nitrogen-vacancy–hydrogen complex near the interface of Si₃N₄-capped polar GaN, 1.4 Å deep in GaN, interface 1, Ga-face (0001) GaN/Si₃N₄; DFT-HSE06 (remark: one site in one model; the passivant doesn't stay bonded at the defect; the defect moves or rebonds away from this site; its depth differs with its charge; this method missed its lab check); +2/+1 CTL relative to the GaN VBM: 2.04 eV; +1/0 CTL relative to the GaN VBM: 2.17 eV
missing N atom near the interface of an Al₂O₃ film on GaN(0001), 6.2 Å deep in GaN, interface 2, N-face (000-1) GaN/Al₂O₃; HISS (remark: one site in one model; a metastable level in HSE06; the same calculation in HSE06 missed its lab check); +3/+2 CTL relative to the GaN VBM: 0.81 eV; +2/+1 CTL relative to the GaN VBM: 0.76 eV